DFT results

r2SCAN+rVV10 predicts that a C atom (in C2H6NSi; bonded to 3 H and N) of the adsorbed product of the step O-SiH(NMe2)2* → O-SiH(NMeCH2)* + HNMe2 (earlier: SiH(NMe2)3 binds at O-H and loses NMe2 as HNMe2) on α-cristobalite SiO2(101) with 4.9 single silanols per nm² (coverage 0.61 per nm²) (remark: the product may have lower forms) has a min. C-H bond distance of 1.09 Å, a largest bonded C–H distance of 1.10 Å, a bond distance R(C–N) of 1.46 Å and a height z (z = 0 at the top heavy atom of the adsorbate-free surface) of 1.8 Å.

r2SCAN+rVV10 gives a C atom (in a molecule with no bond to the surface; bonded to 2 H and 2 C; one of 2 alike) of intact adsorbed Ru(EtCp)2 on OH-terminated amorphous InGaZnO4 (6.9 OH nm⁻²) (adsorption density 0.86 nm⁻²) (remark: one small patch, and a learned potential made the glass; the surface is metastable, as it has a lower form) a min. C-H bond distance of 1.09 Å, a largest bonded C–H distance of 1.10 Å, a shortest C–C bond length of 1.49 Å, a d_max(C–C) of 1.53 Å and a height z (z = 0 at the top heavy atom of the adsorbate-free surface) of 3.0 Å.

r2SCAN+rVV10 predicts that a C atom (bonded to 3 H and C; 3.4 Å above the adsorbate-free surface's top heavy atom; one of 2 alike) of intact adsorbed AlEt3 on clean Cu(111) (adsorption density 1.14 nm⁻²) has a min. C-H bond distance of 1.09 Å, a largest bonded C–H distance of 1.10 Å and a C-C bond distance of 1.53 Å.

r2SCAN+rVV10 predicts that a C atom (bonded to 2 H, N and C) of gaseous (3-dimethylaminopropyl)dimethylindium (InMe2(dmp)) (isolated molecule) has a min. C-H bond distance of 1.09 Å, a largest bonded C–H distance of 1.10 Å, a bond distance R(C–N) of 1.48 Å and a C-C bond distance of 1.53 Å.

r2SCAN+rVV10 predicts that a C atom (in C6H15O3Si; bonded to 3 H and C; one of 3 alike) of reacted Si(OEt)4 (split into C6H15O3Si (on W) and C2H5O (on W)) on clean W(110) (adsorption density 0.88 nm⁻²) (remark: other products may be lower) has a min. C-H bond distance of 1.09 Å, a largest bonded C–H distance of 1.10 Å, a C-C bond distance of 1.50 Å and a height z (z = 0 at the top heavy atom of the adsorbate-free surface) of 3.6 Å.

r2SCAN+rVV10 predicts that a C atom (in CH3; bonded to 3 H, and to 3 Mo of the surface) of the adsorbed product of the step Pt(MeCp)Me3 → Pt(MeCp)Me2* + Me* on clean Mo(110) (adsorption density 0.89 nm⁻²) (remark: the product may have lower forms) has a min. C-H bond distance of 1.10 Å, a largest bonded C–H distance of 1.13 Å, a closest C–Mo contact distance to the surface of 2.34 Å, a longest C–Mo(surf) bond length of 2.39 Å and a height z (z = 0 at the top heavy atom of the adsorbate-free surface) of 1.8 Å.

r2SCAN+rVV10 gives a C atom (in C8H11O2Si; bonded to 3 H and O; one of 2 alike) of the adsorbed product of the step N-H* + SiPh(OMe)3 → N-SiPh(OMe)2* + MeOH on β-Si3N4 (0001) facet functionalized with NH2 at 6.0/nm² and NH at 6.0/nm² (adsorption density 0.67 nm⁻²) (remark: the product may have lower forms) a min. C-H bond distance of 1.09 Å, a largest bonded C–H distance of 1.10 Å, a bond distance R(C–O) of 1.42 Å and a height z (z = 0 at the top heavy atom of the adsorbate-free surface) of 2.1 Å.

r2SCAN+rVV10 predicts that a C atom (in C4H12HfN2; bonded to 3 H and N; one of 4 alike) of the adsorbed product of the step O-H* + O-Hf(NMe2)3* → (O)2Hf(NMe2)2* + HNMe2 (earlier: Hf(NMe2)4 binds at O-H and loses NMe2 as HNMe2) on hydroxyl-covered hexagonal La2O3(0001) bearing 10.0 OH groups per square nanometer (adsorption density 0.83 nm⁻²) (remark: one of several forms of this termination; the surface is metastable, as it has a lower form; the product may have lower forms) has a min. C-H bond distance of 1.10 Å, a largest bonded C–H distance of 1.11 Å, a bond distance R(C–N) of 1.44 Å and a height z (z = 0 at the top heavy atom of the adsorbate-free surface) of 3.2 Å.

r2SCAN+rVV10 gives a C atom (in C9H24HfN3; bonded to 2 H, N and C; C-N 1.49 Å, C-C 1.52 Å; one of 2 alike) of the adsorbed product of the step Hf(NEtMe)4 → Hf(NEtMe)3* + NEtMe* on clean α-Al2O3(0001) surface (adsorption density 0.73 nm⁻²) (remark: the product may have lower forms) a min. C-H bond distance of 1.09 Å, a largest bonded C–H distance of 1.10 Å and a height z (z = 0 at the top heavy atom of the adsorbate-free surface) of 2.9 Å.

r2SCAN+rVV10 gives a C atom (bonded to 3 H and Al; one of 2 alike) of intact adsorbed AlMe2Cl on silicon (100) surface (2×1) whose dimers each carry one hydrogen atom and one OH group, with all the groups on the same side of the row (adsorption density 0.85 nm⁻²) a min. C-H bond distance of 1.09 Å, a largest bonded C–H distance of 1.10 Å, a bond distance R(C–Al) of 1.95 Å and a height z (z = 0 at the top heavy atom of the adsorbate-free surface) of 2.9 Å.

r2SCAN+rVV10 gives a C atom (bonded to 3 H and N; C-N 1.50 Å; one of 4 alike) of intact adsorbed SiH(NMe2)3 on bare (10-10) face of AlN (adsorption density 1.08 nm⁻²) (remark: at best metastable, as a reacted form is lower) a min. C-H bond distance of 1.09 Å, a largest bonded C–H distance of 1.10 Å and a height z (z = 0 at the top heavy atom of the adsorbate-free surface) of 2.4 Å.

r2SCAN+rVV10 gives a C atom (bonded to 3 H and Al; one of 2 alike) of intact adsorbed AlMe2Cl on 4H-SiC(0001) surface whose top silicon atoms each carry one chemisorbed OH (adsorption density 1.02 nm⁻²) (remark: an idealized termination) a min. C-H bond distance of 1.09 Å, a largest bonded C–H distance of 1.10 Å, a bond distance R(C–Al) of 1.95 Å and a height z (z = 0 at the top heavy atom of the adsorbate-free surface) of 2.7 Å.